First-principles data

At the HSE06 hybrid DFT level, Os_Mg in MgO (Fm-3m) (charge -1, spin 1/2, about D4h symmetry, nucleus: Mg with 6 O at 2.08 to 2.13 Å, 2.94 Å from the atom with the most spin, mean of 4 alike) (remark: the isotropic part lacks core polarization) shows an isotropic part of the ²⁵Mg hyperfine tensor of -0.29 MHz and an anisotropic ²⁵Mg hyperfine coupling constant b (A∥ = a + 2b) of -0.14 MHz.